Simulation summary

Calculations on the rhombohedral ordered ZnS0.4Se0.2Te0.4(11-20) surface (R3m) (6.0 Å film) with DFT-r2SCAN yield an E_vac − E_CBM of 3.29 eV.
With HSE06+D3, we obtain for a sheet of Sc2O2ClBr (Pmm2) (1 layer) (remark: doubtful) an E_vac − E_CBM of 3.32 eV.
Calculations on the orthorhombic KZrF5(1 0 0) surface (Immm) (10.4 Å film) with DFT-PBEsol yield an E_vac − E_CBM of 2.13 eV.
With DFT-r2SCAN, we obtain for the monoclinic In5N2As2Sb(0 1 0) surface (Cm) (6.0 Å film) an E_vac − E_CBM of 4.22 eV.
With DFT-r2SCAN, we obtain for the orthorhombic CuSbSe(0 1 0) surface (Pnma) (6.1 Å film) an E_vac − E_CBM of 4.31 eV.
With DFT-HSE06, we obtain for a sheet of PdTeO3 (P21/m) (1 layer) an E_vac − E_CBM of 2.87 eV.
With DFT-HSE06, we obtain for the monoclinic KAuS3(0 0 1) surface (C2/c) (10.3 Å film) an E_vac − E_CBM of 2.48 eV.
Calculations on the (11-20) surface of Rb4KH5 (R-3m) (8.3 Å film) with DFT-r2SCAN yield an E_vac − E_CBM of 0.47 eV.
Calculations on the tetragonal ordered Cs0.5Rb0.5BrF(1 0 0) surface (I4mm) (6.2 Å film) with r2SCAN+D3(BJ) yield an E_vac − E_CBM of 3.62 eV.
With HLE17, we obtain for the (010) surface of ZnGaNO (Pmc21) (11.2 Å film) an E_vac − E_CBM of 5.06 eV.
Calculations on a thin (010)-oriented layer of BeHg4Te5 (about 9 Å thick (on the ordered crystal's own axes), with Se for the outermost Te) with GAM yield an E_vac − E_CBM of 4.38 eV.
Calculations on the wolframite-type gallium niobate(0 0 1) surface (4.9 Å film) with DFT-r2SCAN yield an E_vac − E_CBM of 4.24 eV.
With HSEsol, we obtain for an ultrathin sheet of monoclinic HfVSnS6 (Cm) (1 layer) an E_vac − E_CBM of 5.83 eV.
With DFT-r2SCAN, we obtain for the point defect I_Br (next to 2 Lu) in a sheet of LuScS2Br2 (1 in 12) (remark: doubtful) an E_vac − E_CBM of 4.44 eV.
With HSE06+D3(BJ), we obtain for an ultrathin sheet of trigonal SbSeCl (P3m1) (3 layers) (remark: doubtful) an E_vac − E_CBM of 4.27 eV.
Calculations on the orthorhombic potassium hydrogen sulfide(1 0 0) surface (Cmcm) (4.6 Å film) with DFT-HSE06 yield an E_vac − E_CBM of 1.29 eV.
With DFT-HSE06, we obtain for the orthorhombic Li2SrAsH(1 0 0) surface (Cmcm) (8.4 Å film) an E_vac − E_CBM of 2.01 eV.
Calculations on the (100) surface of Mg2Zn3Se5 (I-4m2) (4.1 Å film) with DFT-r2SCAN yield an E_vac − E_CBM of 3.20 eV.
Calculations on the (110) surface of ThS2 (Fm-3m) (11.7 Å film) with PBEsol+SOC yield an E_vac − E_CBM of 2.99 eV.
Calculations on the cubic caesium borohydride(0 0 1) surface (F-43m) (10.8 Å film) with HLE17 yield an E_vac − E_CBM of 1.01 eV.
Calculations on the orthorhombic YTaN2O(1 0 0) surface (Pnma) (11.4 Å film) with DFT-HSE06 yield an E_vac − E_CBM of 2.91 eV.
With HISS+SOC, we obtain for the tetragonal ordered PbS0.5Se0.5(1 1 0) surface (I41/amd) (4.2 Å film) an E_vac − E_CBM of 3.36 eV.
Calculations on an ultrathin sheet of monoclinic tellurium trioxide (C2/m) (2 layers) with rVV10 yield an E_vac − E_CBM of 7.23 eV.
With DFT-PBEsol, we obtain for the trigonal AlSiCN(11-20) surface (P3m1) (9.3 Å film) an E_vac − E_CBM of 3.21 eV.